{"compound": "layered hexagonal Al0.67Sc0.33N alloyed with Mg and Ti (4.17% and 4.17% of the cation sublattice, respectively), flat layers imposed", "system": "stress-free, one quasi-random Al28Sc16Ti2Mg2N48 cell", "method": "DFT (PBEsol)", "remark": "not checked against measurements", "energy referenced to the wurtzite polymorph [meV per formula unit]": 10.9}
{"compound": "rock salt AlN with Ca on 2.08% of the cation sites and O on 2.08% of the anion sites", "system": "stress-free, one quasi-random Al47CaN47O cell", "method": "r2SCAN+rVV10", "remark": "this method missed its lab check", "energy referenced to the wurtzite polymorph [meV per formula unit]": 310.7}
{"compound": "layered h-ZnO (constrained flat) with 4.17 cat.% Li and charge-compensating oxygen vacancies (2.08% of O sites)", "system": "stress-free, one quasi-random Zn46Li2O47 cell", "method": "r2SCAN+rVV10", "remark": "not checked against measurements", "energy referenced to the wurtzite polymorph [meV per formula unit]": 86.3}
{"compound": "zinc blende BeO", "system": "stress-free", "method": "DFT (r2SCAN)", "remark": "not checked against measurements", "energy referenced to the wurtzite polymorph [meV per formula unit]": 14.2}